formula  symmetry  system  theory  remark  result
TiSiTe  P-3m1  -  Ziman's formula (on r²SCAN's electron-phonon coupling, with PBEsol's spin-orbit correction)  -  rise of the phonon-limited resistivity with temperature at 300 K in r2SCAN, with any correction for spin-orbit coupling 0.367 % per K
BaNd2MnO5  I4/mcm  temperature: 300  HSE06  without scattering by spins  lattice thermal conductivity in its best direction at 300 K by the Boltzmann equation in HSE06 1.83 W/(m K); mean lattice thermal conductivity with one isotope of each element at 300 K by the Boltzmann equation in HSE06 1.82 W/(m K); lattice thermal conductivity along a at 300 K by the Boltzmann equation in HSE06 1.81 W/(m K); lattice thermal conductivity along b at 300 K by the Boltzmann equation in HSE06 1.81 W/(m K); lattice thermal conductivity along c at 300 K by the Boltzmann equation in HSE06 1.83 W/(m K)
MgCu4Sn  F-43m  -  r²SCAN, from the optical spectrum  -  plasma energy of the free electrons 4.27 eV
Cs2MgCd2Te4  Ibam  temperature: 300, mass of: Cd, mass: 200.6  Boltzmann equation in PET-MAD, on a structure that the potential relaxed and DFT didn't, with Cd's mass set to 200.6  -  share of the lattice thermal conductivity that is tunnelling between modes at 300 K by the Boltzmann equation in a learned potential, with one element's mass changed 16.94 %; share of the heat-carrying phonons' scattering that is by four-phonon collisions at 300 K by the Boltzmann equation in a learned potential, with one element's mass changed 15.8 %; free path beyond which half of the heat is carried at 300 K by the Boltzmann equation in a learned potential, with one element's mass changed 13.2 nm; lattice thermal conductivity along a at 300 K by the Boltzmann equation in a learned potential, with one element's mass changed 0.45 W/(m K); lattice thermal conductivity along b at 300 K by the Boltzmann equation in a learned potential, with one element's mass changed 0.46 W/(m K); lattice thermal conductivity along c at 300 K by the Boltzmann equation in a learned potential, with one element's mass changed 0.33 W/(m K)
Hf3Mo4S14  P312  (11-23) surface  r²SCAN+rVV10  -  surface energy 1.04 J/m2
(001)-oriented BeAlSiO3N surface  P2_1/m  -  r2SCAN  -  surface energy 0.79 J/m2
MgAl3NOF12  R3m  -  a learned potential, harmonic, on a structure that the potential relaxed and DFT didn't  -  lowest optical phonon at Γ (negative if imaginary) by a learned potential 57 cm⁻¹; highest phonon at Γ without the LO shift by a learned potential 2423 cm⁻¹; lowest phonon among the waves that double the cell (negative if imaginary) by a learned potential 42 cm⁻¹; most imaginary phonon (negative, or 0 if there is none) by a learned potential 0 cm⁻¹; top of the phonon spectrum by a learned potential 2428 cm⁻¹; mean phonon frequency by a learned potential 387 cm⁻¹
ScIrAl  Cmcm  -  r2SCAN  -  volume 17.2 Å³/atom